First-principles data

amorphous Ge25Si8S43Se24 by r²SCAN+rVV10 (remark: a learned potential made the glass) -> ρ 3.021 g/cm3, tensile modulus 15.6 GPa, mean number of nearest neighbours 2.66, mean bond distance 2.261 Å, energy of formation from the elements -0.332 eV per atom